Crystal; System; Functional; Remark; ΔEB(Ru 3d5/2) relative to the substrate line [eV]; Initial-state contribution to the Ru 3d5/2 core-level shift relative to the substrate peak [eV]; Final-state term of ΔEB(Ru 3d5/2) relative to the substrate peak [eV]
clean RuAl(110); "surface Ru atom (bonded to 6 Al and 4 Ru, and to F of the adsorbate; 0.1 Å above the adsorbate-free surface's top heavy atom; one of 3 alike) beside reacted WF6 (split into F4W (on Al and Ru) and 2 × F (on Al and Ru)), adsorbate coverage of 1.00 per nm²"; r2SCAN ΔSCF on r2SCAN+rVV10 geometries; "its lab check passed, but had no case like this; other products may be lower"; -0.04; 0.07; -0.11